{"formula": "Ag2ZnSnSe3Te", "sg": "Cm", "xc": "PBEsol+D3", "remark": "doubtful: it includes the strain energy of another functional's geometry", "E_form [eV atom⁻¹]": -0.23}
{"formula": "LaNbB4", "sg": "P6/mmm", "xc": "TM", "E_form [eV atom⁻¹]": -0.67}
{"formula": "Rb2K2Ag2AsP", "sg": "P1", "case": "P1-ordered, unlike-pair fraction 50%", "xc": "AM05", "remark": "doubtful: it includes the strain energy of another functional's geometry", "E_form [eV atom⁻¹]": -0.31}
{"formula": "Ba2IrAuIn4", "sg": "Amm2", "xc": "PET-OMat-S (machine-learned potential)", "E_form [eV atom⁻¹]": -0.45}
{"formula": "Al3Mo5", "sg": "Imm2", "xc": "PET-OMAD-S (machine-learned potential)", "E_form [eV atom⁻¹]": -0.04}
{"formula": "LiCa2CuO4", "sg": "P4/mmm", "xc": "MACE-MPA-0 (machine-learned potential)", "E_form [eV atom⁻¹]": -2.15}
{"formula": "CoNi2Ag3Al6", "sg": "Pm", "xc": "MACE-MPA-0 (machine-learned potential)", "E_form [eV atom⁻¹]": -0.29}
{"formula": "Fe5Ni4Si3", "sg": "Imm2", "xc": "optPBE-vdW", "remark": "doubtful: it includes the strain energy of another functional's geometry", "E_form [eV atom⁻¹]": -0.24}